| Crystal | System | Theory | Remark | Reactive adsorption energy E_ads vs. gas-phase adsorbate (more negative = stronger binding) [eV] |
|---|---|---|---|---|
| SiCl2 adsorbed on silicon (100)-(2×1) terminated with one Cl per dimer atom | coverage 0.85 per nm², reacted: SiCl3 (with Cl from the surface, on Si) | ωB97M-V//r2SCAN+rVV10 | not checked against measurements; other products may be lower | -1.51 |
| BCl3 adsorbed on amorphous SiO2 with 4.1 Si-CH3 per nm² | coverage 0.69 per nm², reacted: split into BCH3Cl2 (with CH3 from the surface, unbound) and Cl (on Si), 1 B-Cl bond opened | RPBE-D3//r2SCAN+rVV10 | not checked against measurements; one small patch, and a learned potential made the glass; other products may be lower | -0.73 |
| PCl3 adsorbed on the hydroxylated (0001) surface of α-Al2O3, with 15.3 bridging OH groups per nm² | coverage 0.73 per nm², reacted: split into PCl2 (on O) and HCl (with H from the surface, unbound), 1 P-Cl bond opened | ωB97M-V//r2SCAN+rVV10 | not checked against measurements; other products may be lower | -1.04 |
| MoF6/hydroxylated anatase TiO2(001), terminal OH density 4.7 nm⁻² | coverage 0.78 per nm², reacted: split into MoOF5 (with O from the surface, on Ti) and F (on Ti), 1 Mo-F bond opened | HSE06-D3//r2SCAN+rVV10 | not checked against measurements; the real surface's reconstruction is left out; other products may be lower | -2.33 |
| clean monoclinic HfO2(001) substrate after TiCl4 adsorption | coverage 0.95 per nm², reacted: split into TiCl3 (on Hf and O) and Cl (on Hf), 1 Ti-Cl bond opened | HSE06-D3//r2SCAN+rVV10 | not checked against measurements; the surface is metastable, as it has a lower form; other products may be lower | -4.56 |
| SiH3(NMe2) adsorbed on bare TiN(111), ending in Ti | coverage 1.08 per nm², reacted: split into SiC2H6N (on Ti) and 3 × H (on Ti), 2 Si-H and 1 C-H bonds opened | vdW-DF2 | the same calculation in r2SCAN+rVV10 missed its lab check; other products may be lower | -5.28 |
| CO2 adsorbed on Si0.5Ge0.5(100), with OH on each dimer's Si and H on its Ge, on alternate sides of the row | coverage 0.82 per nm², reacted: 1 of its O on 1 Si, its C on 1 Ge, inserted into a surface bond, and in the surface 1 Ge-Si bond opened | ωB97M-V//r2SCAN+rVV10 | not checked against measurements; one random arrangement of the alloy; other products may be lower | -0.81 |